SrZrB₄C₄ in P4/m, Ba_Sr defect, 1 in 4; DFT (PBEsol); density of states within about 0.4 eV of the Fermi energy: 0.119 states/eV per atom
ordered Si₀.₅Sn₀.₅ in P-6m2; DFT (PBEsol) (remark: doubtful: it includes the strain energy of another functional's geometry); ΔEf: 0.1 eV atom⁻¹
ordered W₀.₅Mo₀.₅Se₂ in P-6m2, Sb_W defect, under +2.4% of biaxial strain in the (0001) plane, 1 in 4; rev-vdW-DF2; unit-cell edge length a: 3.358 angstrom; lattice parameter c: 12.93 angstrom; average bond length at the dopant site (6 nearest neighbors): 2.690 angstrom; relative variation of the volume per atom: -0.243 %
Tl₂O in R-3m, freestanding sheet, 1 layer; rev-vdW-DF2; cleavage energy Ecl: 0.3 J m⁻²
α-quartz GeO₂(0001) surface in P3₂21, 5.8 Å film; HSE06@PBE; theoretical electronic band gap: 3.6 eV [experiment: bulk GeO2 (hexagonal, quartz type, P3121): band gap = 6.6 eV]
HfSi₂N₄ in Cc, C_N defect (site 1 of 4), 1 in 16; HSE06@PBE (remark: doubtful); theoretical width of the largest electronic gap close to EF: 1.611 eV; total spin magnetic moment of the cell: 1 μ_B
romarchite (SnO), freestanding sheet, 1 layer; BLYP; ionization potential (IP): 5.2 eV [experiment: SnO (P4/nmm): ionisation energy = 4.65 eV (film, p-type, measured in air, photoelectron spectroscopy in air)]
Mg₃Zn₅Se₆Te₂ in P1; DFT (LDA); crystallographic density Dx: 4.789 g/cm³; average nearest-neighbour interatomic distance: 2.468 angstrom; unit-cell edge length a: 7.859 angstrom; cell parameter along the b axis: 7.880 angstrom; lattice parameter c: 8.209 angstrom; mean Zn–neighbor distance (4 nearest neighbors): 2.478 angstrom
YRe₂GeC in Cmcm; revPBE; mean atomic volume: 17 Å^3/atom
D019 MoCo₃(10-10) surface, 4.4 Å film; r2SCAN+rVV10 (remark: doubtful); density of states within about 0.2 eV of the Fermi energy: 0.837 states/eV per atom; spin polarisation near the Fermi level: -44.11 %; largest single-site spin moment (m_max): 1.891 μ_B
ordered Sn₀.₅Ge₀.₅O in P4/nmm; rVV10; unit-cell edge length a: 3.778 angstrom; lattice parameter c: 9.432 angstrom
TiTaNi4 in F-43m, neutral Ti vacancy, 24-atom cell; vdW-DF-C09; density of states within about 0.4 eV of the Fermi energy: 1.101 states/eV per atom; total spin magnetic moment of the cell: 0.003 μ_B; largest single-site spin moment (m_max): 0.001 μ_B
W, (111)-cut slab, about 7 Å thick, with Fe for the outermost W; DFT (LDA); WF: 4.7 eV
CsSrCl₃(110) surface in Cmcm, 16.5 Å film; DFT (PBEsol); γ_surf: 0.3 J m⁻²
antifluorite Na₂Te(311) surface, 8.7 Å film; HSE06@PBE; ionization potential (IP): 4.4 eV
stishovite (SiO₂), neutral V_O defect, 24-atom cell; DFT (r2SCAN); mean radial displacement of the defect's first coordination shell (positive outward): -0.046 angstrom; largest displacement of a host atom: 0.080 angstrom
In₂YAlN₄ in Pm, Cd_Y defect, 1 in 4; DFT (PBE); total spin magnetic moment of the cell: 0.927 μ_B; largest single-site spin moment (m_max): 0.137 μ_B
Ge₂P₂Te in P-3m1, freestanding sheet, 1 layer; DFT (LDA); density of states within about 0.2 eV of the Fermi energy: 0.354 states/eV per atom
ordered Zr₀.₅Ti₀.₅Si in Pmn2₁, neutral V_Zr defect, 32-atom cell; DFT (PBE); density of states within about 0.4 eV of the Fermi energy: 0.473 states/eV per atom
Bi₂O₂Se(101) surface in I4/mmm, 11.2 Å film; HSE06@PBE; ionization potential (IP): 5.1 eV [experiment: Bi2O2Se (I4/mmm): ionisation energy = 5.1 eV (n-type, valence band level)]
VCoCu in Imm2, (010) surface, 10.5 Å film; DFT (PBEsol); γ_surf: 3.1 J m⁻²
Ni₂Cu₂N in P4/mmm, Al_Cu defect, 12.5% Al; DFT (PBEsol); unit-cell edge length a: 3.788 angstrom; lattice parameter c: 3.638 angstrom; average bond length at the dopant site (2 nearest neighbors): 1.961 angstrom; relative variation of the volume per atom: 0.846 %
WTiO₄(100) surface in I-4m2, 3.9 Å film; DFT (r2SCAN) (remark: doubtful: it includes the strain energy of another functional's geometry); γ_surf: 0.9 J m⁻²
Cs₂SnBrCl₅ in I4mm; DFT (LDA); hole effective mass (harmonic mean over directions): 1.032 m₀; maximum zone-centre vibrational frequency of the computational cell: 288.7 1/cm; alloy formation enthalpy from the Fm-3m parent compounds Cs₂SnCl₆ and Cs₂SnBr₆: 3.741 meV atom⁻¹